{"compound": "Mg2AuAg", "space_group": "P4/mmm", "system": "Cd substituting for Mg, 1 in 16", "method": "hybrid DFT (HSE06)", "substitution energy E_sub [eV]": 0.44}
{"compound": "HfCu4Zn", "space_group": "F-43m, no. 216", "method": "DFT (r2SCAN)", "a [Å]": 6.847}
{"compound": "ScInN2", "space_group": "C2/c, no. 15", "system": "Si substitutional on N (next to 3 In and 3 Sc), 1 out of 16", "method": "DFT (PBEsol)", "substitution energy E_sub [eV]": 5.47}
{"compound": "Np2Ni2In", "space_group": "P4/mbm, no. 127", "system": "(100) surface plane, 10.5 Å thick", "method": "HSEsol", "remark": "not the ground state", "vacuum work function [eV]": 3.15}